DFT results

compound & space group & case & theory & remark & result \\
\hline
CsMnFeCl6 & P312 & - & DFT (r2SCAN) & not the ground state & volume per atom 31 Å3/atom \\
SnGe$_3$Pb$_{10}$ & R3m, No. 160 & - & PET-MAD-S 1.6 (machine-learned potential) & - & formation energy 0.2 eV atom⁻¹ \\
Y$_6$ScGaN$_8$ & P2/m, No. 10 & - & hybrid DFT (HSE06) & - & theoretical VBM–CBM gap 1.3 eV \\
In$_3$Al$_2$N$_4$As & Imm2, No. 44 & (001) biaxial strain, ε = -0.8% & WC & - & theoretical VBM–CBM gap 0.0 eV \\
Cu$_2$BiInSe$_4$ & I-42m, No. 121 & - & DFT (r2SCAN) & - & strong-absorption edge at α = 10 × 10⁴ cm⁻¹ 1.469 eV; reflectance at 589 nm 36.24 %; real refractive index (589 nm) 3.518; imaginary refractive index (589 nm) 1.288; real refractive index (193 nm) 1.549; imaginary refractive index (193 nm) 1.525 \\
CrTe$_2$ & C2/m, No. 12 & parallel (FM) spin order & hybrid DFT (HSE06) & - & theoretical VBM–CBM gap 0.0 eV \\
W$_2$Zr$_3$C$_5$ & R-3m, No. 166 & - & DFT (PBEsol) & - & volume per atom 12 Å3/atom \\
Fe$_3$CoAl$_4$ & P4/mmm, No. 123 & external pressure of 8 GPa & WC & - & DOS within ~0.2 eV of E$_F$ 0.849 states/eV per atom; electron spin polarization in an energy window around E$_F$ -63.12 %; highest spin magnetic moment among all atomic sites 0.701 μ_B \\